When As2 B2 Ga1 Sb1 [P3m1] is calculated with HSE06 hybrid DFT, the elastic constant C13 is 37.79 GPa, the elastic constant C33 is 246.3 GPa, the elastic constant C44 is 66.30 GPa, the Poisson's ratio (Hill average) is 0.193, the Vickers hardness (empirical estimate) is 11.57 GPa and the longitudinal speed of sound in a polycrystal is 6.009 km/s.
We ran r2SCAN meta-GGA on Al2SiSe [I-42d] and found that its elastic constant C13 is 48.01 GPa, its elastic constant C33 is 103.2 GPa, its elastic constant C44 is 45.75 GPa, its Poisson's ratio (Hill average) is 0.268, its longitudinal speed of sound in a polycrystal is 6.319 km/s and its transverse speed of sound in a polycrystal is 3.560 km/s.
We ran DFT (PBEsol) on ordered CdSe0.2Te0.8 [I-4] and found that its elastic constant C13 is 37.49 GPa, its elastic constant C33 is 54.66 GPa, its elastic constant C44 is 20.24 GPa, its Poisson's ratio (Hill average) is 0.350, its longitudinal speed of sound in a polycrystal is 3.274 km/s and its transverse speed of sound in a polycrystal is 1.571 km/s.
When Sc2HfCu [P4/mmm] is calculated with HSE06 hybrid DFT, the elastic constant C13 is 58.48 GPa, the elastic constant C33 is 131.2 GPa, the elastic constant C44 is 48.46 GPa, the Poisson's ratio (Hill average) is 0.285, the longitudinal speed of sound in a polycrystal is 4.513 km/s and the transverse speed of sound in a polycrystal is 2.476 km/s.